Calculated properties

MACE-MPA-0 (machine-learned potential) run on intermetallic MnRh5Ag2 (I4/mmm) (remark: not the ground state; without LO-TO splitting) finished: maximum zone-center phonon frequency (no LO-TO splitting) = 197 1/cm
rVV10 run on ordered HfSe1.75Te0.25 (P3m1) finished: calculated bandgap = 0.0 eV